We ran r2SCAN on a (010)-oriented TaSn11Mg5CuO30 surface in Cm and found that its surface energy per unit area is 0.9 J/m2.
When a (211)-oriented barite-type strontium fluoroberyllate surface is calculated with r2SCAN, the surface energy per unit area is 0.5 J/m2.
We ran r2SCAN+rVV10 on the (102) surface of Ba2RuN4 in Pnma and found that its surface energy per unit area is 0.8 J/m2.
When a (001)-oriented Os2As2TeSe surface in P21 is calculated with r2SCAN+rVV10 (remark: may be polar), the surface energy per unit area is 1.6 J/m2.
We ran r2SCAN on the (0001) surface of Hf3In2N2 in R-3m and found that its surface energy per unit area is 0.5 J/m2.
We ran r2SCAN+rVV10 on the (100) surface of Al5As3S3 in Pmc21 and found that its surface energy per unit area is 0.8 J/m2.
When a (010)-oriented Mo3Ac2O12 surface in C2/c is calculated with r2SCAN, the surface energy per unit area is 0.5 J/m2.
We ran r2SCAN on a (203)-oriented Mo4Si7 surface in P-4c2 (remark: perhaps lowered by a distortion) and found that its surface energy per unit area is 2.0 J/m2.